DFT results

| Crystal | Space group | Case | Functional | Remark | Result |
|---|---|---|---|---|---|
| adsorbed CHOH on chd-precovered (1.9 nm⁻²) Ru(0001) | - | 1.59 nm² cell, chd: 1,3-cyclohexadiene | rev-vdW-DF2 | an adsorbed state may be short-lived | smallest bond length between C of the adsorbate and Ru of the surface 2.05 Å; smallest bond length between O of the adsorbate and Ru of the surface 2.24 Å; C-H bond length of the adsorbed species 1.10 Å; C-O bond length of the adsorbed species 1.50 Å; O-H bond length of the adsorbed species 0.98 Å |
| a 6-layer stack of WSe2 in AbA BcB AbA BcB CaC BcB stacking | - | sites lettered from the bottom, anions in capitals | LDA | not checked against measurements | electrostatic potential offset of layer 2 relative to layer 1 (averaged over each layer's atoms, layers labelled from the bottom) -49.8 mV; electrostatic potential offset of layer 3 relative to layer 2 (averaged over each layer's atoms, layers labelled from the bottom) 60.7 mV; electrostatic potential offset of layer 4 relative to layer 3 (averaged over each layer's atoms, layers labelled from the bottom) -63.5 mV; electrostatic potential offset of layer 5 relative to layer 4 (averaged over each layer's atoms, layers labelled from the bottom) -62.5 mV; electrostatic potential offset of layer 6 relative to layer 5 (averaged over each layer's atoms, layers labelled from the bottom) 49.6 mV |
| glassy Ga₂O₃ | - | O atom (bonded to 3 Ga at 1.89 to 1.90 Å), pristine structure from quench run 7 | r2SCAN with semicore states | such values missed their lab check; a learned potential made the glass | ¹⁷O quadrupolar coupling constant C_Q 5.76 MHz |
| MoP | No. 187 | (0001)-oriented surface, WC-type structure, 15.9 Å slab, cut between atomic planes 1.59 Å apart, with P outermost on one side and Mo on the other, reconstructed in a cell of 6.47 × 6.47 Å at 60°, on the side cut with Mo outermost, for the Mo atom 0.83 Å below the outermost atom | r²SCAN | - | q_Bader 0.72 e; shortest Mo-P interatomic distance 2.32 Å |
| aqueous [LaF2(OH)(H2O)5] | - | distorted square antiprismatic, singlet | B3LYP-D4/C-PCM with no outer waters | - | distance from the most positive H to its bonded O atom 0.970 Å; zero point energy E_ZP 345.6 kJ mol⁻¹; coordination number of lanthanum 8 |
| Au_5 on W(110)-(2×1)-O (0.5 ML, threefold hollow sites) | - | lowest-energy geometry found, no chemical reaction with the support | RPBE | the same calculation in r2SCAN+rVV10 missed its lab check; a larger cell may hold a lower, longer shape | binding energy per atom relative to isolated adatoms (positive = bound) -0.03 eV; dissociation energy for loss of one atom as an isolated adatom -0.18 eV; excess energy per atom relative to the bulk metal 0.11 eV; cluster binding energy per atom with respect to atoms in vacuum (> 0 if bound) 2.35 eV; energy cost of dividing into two surface-bound clusters with 3 and 2 atoms -0.39 eV |
| Ti2N | P42/mnm | anti-rutile-type structure, in tension along [100], other stresses relaxed | r²SCAN | - | transverse strain perpendicular to the loading direction and to [010] at 15% tensile strain -2.5 %; transverse strain perpendicular to the loading direction and to [010] at 17.5% tensile strain -2.9 %; transverse strain perpendicular to the loading direction and to [010] at 20% tensile strain -3.5 %; transverse strain perpendicular to the loading direction and to [010] at 22.5% tensile strain -3.9 %; transverse strain perpendicular to the loading direction and to [010] at 25% tensile strain -4.2 %; transverse strain perpendicular to the loading direction and to [010] at 27.5% tensile strain -4.6 % |
| wurtzite AlN | P63mc | Ga on Al's site next to Y on Al's site, charge +1, spin 1/2, about C1 symmetry, nucleus: Al with 4 N at 1.85 to 1.95 Å, 1.95 Å from the atom with the most spin | DD-PBE0 on HSE06 geometries | the isotropic part lacks core polarization | isotropic ²⁷Al HFCC -20.7 MHz; ²⁷Al dipolar hyperfine coupling b (A_∥ = a_iso + 2b) 0.91 MHz |
| sixfold-coordinated site on the α-AlF₃ (01-12) surface | - | ligand transfer F* + BBr3 → Br* + BFBr2, which hands Br to a top Al atom (originally bonded to 6 F), A = 1.92 nm² per surface cell | rev-vdW-DF2//r2SCAN+rVV10 | not checked against measurements | energy of the deepest minimum found relative to the separated reactants -1.20 eV; ΔE_rxn from the most strongly bound state found to the separated products 0.94 eV |
| the aqueous cleavage of the Si-N bond of Si(OH)3-NHSiH3 (a cluster model of silicon nitride) by OH⁻ | - | 4 further explicit waters, etchant at 1 mol/L, associative path | LC-ωPBE-D3(BJ)/SMD//B3LYP-D4 | this method missed its lab check | Gibbs energy change ΔG for forming the prereaction complex from the separated reactants at 25 °C -16.5 kJ mol⁻¹; Gibbs free energy of the first transition state (Si-O bond formation and H transfer) relative to the separated reactants at 25 °C 45.0 kJ mol⁻¹; Gibbs free energy of the first intermediate (adduct) relative to the separated reactants at 25 °C 16.0 kJ mol⁻¹; G_rel of the 2nd TS (H transfer, 25 °C, reference: reactants at infinite separation) 45.0 kJ mol⁻¹; G_rel of intermediate 2 (adduct, 25 °C, reference: reactants at infinite separation) 29.1 kJ mol⁻¹; ΔG_PC relative to isolated reactants (T = 25 °C) -42.4 kJ mol⁻¹ |
| clean Rh(111) | - | ordered monolayer of the amine C4H11N (R-NH2 → RNH2*, R = butyl), 4.6 molecules/nm², 2 per cell | rev-vdW-DF2 | this kind of calculation missed its lab check; such tilts were far too large | average chain tilt angle with respect to the surface normal 19.5 degrees |
| GaN | - | manganese on the gallium site next to boron on the gallium site, charge 0, spin 2, about C1 symmetry, nucleus: N with 3 Ga at 1.92 to 1.94 Å and 1 Mn at 2.00 Å, 2.0 Å from the atom with the most spin | HSE | - | smallest-magnitude principal value of the ¹⁴N hyperfine tensor 1.14 MHz; ¹⁴N HFC principal value A_ii (second largest in magnitude) 2.60 MHz; largest-magnitude principal component of the nitrogen-14 hyperfine interaction 3.51 MHz; core-polarization correction to the ¹⁴N Fermi-contact hyperfine coupling -0.20 MHz |
| bare Mo(110) | - | band of the scissor of NH2 bonded to Mo and N (one mode per cell) at the reacting site after the step N2H4 → NHNH2* + H* (N2H4 dissociates at a bond to H), 1.1 nm² cell | r2SCAN+rVV10 | such values missed their lab check in r2SCAN+rVV10; the product may have lower forms | harmonic vibrational frequency 1595 cm-1; harmonic frequency with H replaced by D 1173 cm-1 |
| ZrC | Fm-3m | in shear on (001) along [110], other stresses relaxed | r²SCAN | - | length of the most stretched Zr–C bond at 0% shear strain 2.356 Å; length of the most stretched Zr–C bond at 1.4% shear strain 2.356 Å; length of the most stretched Zr–C bond at 3.5% shear strain 2.358 Å; length of the most stretched Zr–C bond at 7% shear strain 2.365 Å; length of the most stretched Zr–C bond at 10.5% shear strain 2.376 Å; length of the most stretched Zr–C bond at 14% shear strain 2.392 Å |
| (111)-oriented silicon in which every top surface atom carries one H atom | - | etch step (*Si)3SiH + NF2(g) → (*Si)3Si• + NHF2(g) (NF2• taking H), 1.15 nm² slab model | HSE06-D3(BJ)//r2SCAN+rVV10 | this method missed its lab check on barriers; semilocal DFT tends to lower or remove radicals' barriers | intrinsic activation barrier (referenced to the adsorbed reactants) 0.51 eV; transition-state energy relative to the separated reactants 0.42 eV; E_a,rev (from adsorbed products) 0.49 eV; overall energy barrier (largest increase from any state to a subsequent one, including desorption) 0.51 eV |
| α-Al₂O₃ | - | interstitial nickel, charge -1, spin 1/2, about C1 symmetry, nucleus: O with 3 Al at 1.81 to 1.94 Å and 1 Ni at 1.98 Å, 1.98 Å from the atom with the most spin | DD-PBE0 on HSE06 geometries | this charge is never the stable one | isotropic ¹⁷O hyperfine constant A_iso -111 MHz; ¹⁷O dipolar hyperfine coupling T (A∥ = a_iso + 2T) -10.7 MHz; nuclear quadrupole coupling constant of ¹⁷O 2.05 MHz; site spin magnetisation (Voronoi-cell integration) 0.069 electrons |
| low-cristobalite SiO₂ (101) facet terminated by single silanols at 4.9/nm² | - | Ni atom (in CHNiO2; bonded to 2 O and C, and to 2 O of the surface) of the adsorbed product of the step O-Ni(C5H5)* + HCOOH → O-Ni(O2CH)* + CpH (earlier: NiCp2 binds at O-H and loses Cp as CpH), at a coverage of 0.61/nm² | r2SCAN ΔSCF on r2SCAN+rVV10 geometries | not checked against measurements; the product may have lower forms; about the mean of a spin-split line; functionals disagree widely; less sure for a transition metal in a compound | initial-state component of the Ni 2p3/2 binding energy shift with respect to Ni coordinated by 4 C atoms in gaseous Ni(CO)₄ -0.23 eV |
| F-43m phase of ZnTe with Cl-for-Te substitution at 6.25% of the Te positions (doping level 1.1×10²¹ cm⁻³) | - | periodic dopant array, charge state q = 0, cell fixed to the undoped r2SCAN+rVV10 lattice, no SOC | LAK on r2SCAN geometries | the same calculation in HSE06 missed its lab check | calculated ΔE_g (undoped host, same electron density, jellium background) -0.010 eV |
| reaction HCOOH* → COOH* + H* on Ir(211) precovered with 1.6 hfac per nm² | - | 1.82 nm² cell, hfac: hexafluoroacetylacetonate | r2SCAN+rVV10//rev-vdW-DF2 | not checked against measurements | reaction energy at infinite separation of the adsorbed species -0.91 eV |
| amorphous Ga-Zn oxide (Ga:Zn = 5:1) | - | O atom (neighbours Ga at 1.89 Å (which has 4 O), Ga at 1.92 Å (4 O), Ga at 1.97 Å (6 O), Zn at 2.07 Å (6 O)), defect-free, quenched sample 3, 1 eV broadening, energy scale calibrated to ZnO's measured peak | LAK with a full core hole on r2SCAN geometries | such values missed their lab check; a learned potential made the glass | E_onset (O K-edge, σ = 0.25 Mb) 533.42 eV; center of gravity of the O K-edge absorption from 528 to 548 eV 539.08 eV; location of the 1st of 3 maxima in the O K-edge absorption cross-section 535.5 eV; O K-edge XAS peak position (peak 2 of 3) 538.5 eV; photon energy at the 3rd of 3 O K-edge absorption maxima 542.8 eV |
| monoclinic HfO₂ | No. 14 | tin on the hafnium site next to indium on the hafnium site, charge -1, atom: Sn with 7 O at 2.04 to 2.43 Å, part of the defect | r²SCAN | - | QTAIM atomic charge of Sn in the ground state 2.56 e |
| ordered Hf₀.₅Zr₀.₅O₂ | No. 7 | interstitial hydrogen next to carbon on the oxygen site, at an O site coordinated by 2 Hf and 1 Zr (mean distance 2.11 Å), magnetic moment 1 μB in charge state 0 and 0 μB in charge state -1, metastable configuration in charge state -1 | DD-r2SCAN | one charge is never the lowest (negative U); such values missed their lab check | vertical emission energy for recombination of a conduction band electron with the defect in charge state 0 1.92 eV; Franck-Condon photoionization energy for electron release from charge -1 4.23 eV |
| zinc-blende SiC | - | copper on the silicon site, 3C structure, net charge +1, electron spin 1, approximate point group C3v | HSE | - | total net spin on carbon atoms 1.51 electrons; total net spin on copper atoms 0.40 electrons; total net spin on silicon atoms 0.10 electrons |
| Cr adatom defect in free-standing monolayer InSe | - | - | r2SCAN+rVV10 | - | q at E_F = E_VBM + E_g/2 1 e |
| ordered Mg₀.₇₅Cd₀.₂₅Te | No. 215 | interstitial phosphorus, chemically ordered alloy | r2SCAN+rVV10 | a lower state may be missing; the guest may have taken a host atom's site | unpaired-spin count for q = +3 0.0 |
| baddeleyite (ZrO₂) | - | oxygen monovacancy next to aluminum on the zirconium site, charge 0, spin 1/2, on the O site with 3 Zr at a mean 2.09 Å, about C1 symmetry, nucleus: O with 1 Al at 1.92 Å and 2 Zr at 2.04 to 2.07 Å, 3.7 Å from the atom with the most spin | DD-PBE0 on HSE06 geometries | the sign means little, as η is near 1 | nuclear quadrupole coupling constant of ¹⁷O 0.54 MHz |
| F-43m phase of GaSb with Sn-for-Ga substitution at 6.25% of the Ga positions (doping level 1.1×10²¹ cm⁻³) | - | periodic dopant array, charge state q = 0, cell fixed to the undoped r2SCAN+rVV10 lattice, no SOC | HSE06 on r2SCAN geometries | not checked against measurements | zone-folding-corrected Fermi velocity ratio v_F(doped)/v_F(undoped band) 1.02; retained spectral weight (unfolded band, Fermi surface) 84 %; Sn contribution to the band at the Fermi level 9.8 %; replaced-atom character of the undoped band at the Fermi surface 2.9 % |
| ordered In₀.₇₅Al₀.₂₅As | No. 215 | potassium on the aluminum site, chemically ordered alloy | HSE | a charge may not be stable | 0–0 transition energy for hole capture starting from charge state -1 0.52 eV; E_rel (h⁺ capture at q = -1) 0.50 eV; classical NMP hole-capture barrier (initial charge state -1) 0.00 eV |
| ordered GeSe₀.₂₅S₀.₇₅ | No. 2 | interstitial fluorine, chemically ordered alloy | r2SCAN+rVV10 | - | nearest-neighbor F-Ge distance (charge state +1) 1.77 Å; nearest-neighbor F-Ge distance (charge state -1) 2.07 Å |
| Hf₂Si₂O₅N₂ with an amorphous structure | - | reaction Si-O + HCl → Si-Cl + H-O of one molecule with one Si-O bond, lowest of all such bonds tested | PBE0-D3(BJ) on r2SCAN+rVV10 geometries | barely checked against measurements; a learned potential made the glass; probably about 0.2 eV too low, to judge by coupled cluster on molecules; the search is unsure in glasses with a metal; the molecule may have easier ways to react; the attacked bond doesn't fully break; a higher saddle may lie on the way | transition-state energy relative to the gas-phase molecule and pristine glass 0.52 eV |
| the gas-phase protolysis NiCl2 + HI → NiClI + HCl | - | - | ωB97X-D3(BJ) | - | entropy of activation along the spin-triplet route from free reactants at 298 K (1 bar standard state) -113.3 J/(mol K); ZPE correction to ΔH‡ (triplet surface, relative to separated reactants) -2.9 kJ mol⁻¹ |
| β-Si₃N₄ | No. 176 | vanadium on the silicon site, charge 0, spin 1/2, about Cs symmetry, nucleus: Si with 4 N at 1.72 to 1.74 Å, 3.05 Å from the atom with the most spin, mean of 2 alike | DD-PBE0 on HSE06 geometries | the isotropic part lacks core polarization | isotropic hyperfine interaction with the ²⁹Si nucleus -20.0 MHz; ²⁹Si anisotropic HFCC A_aniso (A∥ = A_iso + 2A_aniso) -1.18 MHz |